ZrGe2SiO8 (Immm)
functional: SevenNet-l3i5+D3(BJ) (machine-learned potential)
configurational energy (Cmm2 ordering taken as zero): 8.533 meV atom⁻¹

ordered Cd0.25Zn0.75S0.5Te0.5 (Amm2), Ima2-ordered
functional: PET-MAD-S 1.6 (machine-learned potential)
configurational energy (Cmm2 ordering taken as zero): 2.250 meV atom⁻¹

Cu3TaAs2I2 (Cm)
functional: GGA-PBE
remark: doubtful: it includes the strain energy of another functional's geometry
configurational energy (Cmm2 ordering taken as zero): 59.36 meV atom⁻¹

ordered In0.5Al0.5P0.75Sb0.25 (Cmm2), P2-ordered
functional: rev-vdW-DF2
configurational energy (Cmm2 ordering taken as zero): 0.003 meV atom⁻¹